Computed values

monoclinic (P21/c) Hf0.5Zr0.5O2 with W on 12.5% of the cation sites and compensating vacancies on 6.25% of the cation sites, stress-free, one quasi-random Zr14Hf12W4O64 cell by r2SCAN+rVV10 -> effective coordination number of W 4.9, mean bond length of W 1.898 Å, effective coordination number of Hf 6.6, mean bond length of Hf 2.120 Å, effective coordination number of Zr 6.6, mean bond length of Zr 2.129 Å
polar Pca2₁ phase of Hf₀.₅Zr₀.₅O₂ with 3.12 cat.% Mg and 3.12 cat.% W, stress-free, Hf₁₅Zr₁₅MgWO₆₄ SQS supercell, one configuration by r2SCAN+rVV10 -> effective coordination number of W 6.3, mean bond length of W 1.971 Å, effective coordination number of O 3.4, mean bond length of O 2.126 Å